DFT results

* Tl4HClBr2 (P2/m): PET-OMAD-S (machine-learned potential) bulk modulus 19 GPa
* rhombohedral Cu3Co3C2 (R32): PET-OMat-S (machine-learned potential) bulk modulus 176 GPa
* Be3HgS4 (P-43m), on the lattice of Be3HgSe4: HSE bulk modulus 42 GPa
* rhombohedral W4Ta3 (R3m): EAM (force field) bulk modulus 254 GPa
* tetragonal Pd4CeCa3 (P4/mmm): MACE-MPA-0 (machine-learned potential) bulk modulus 57 GPa
* orthorhombic SnCd4Se2Te3 (Imm2): PET-OMAD-S (machine-learned potential) bulk modulus 56 GPa
* orthorhombic CoTa (Cmcm): MACE-MPA-0 (machine-learned potential) bulk modulus 230 GPa
* Cs2NaBi (P63/mmc): HSE bulk modulus 10 GPa
* orthorhombic CdCa (Pnma): GGA-PBEsol bulk modulus 32 GPa
* Mg3SeTe2 (P-3m1): r²SCAN bulk modulus 54 GPa
* rhombohedral VAu3SSe3 (R3m): PET-OMat-S+D3(BJ) (machine-learned potential) bulk modulus 33 GPa
* orthorhombic Cd2HgTe3 (Imm2): GGA-PBEsol bulk modulus 42 GPa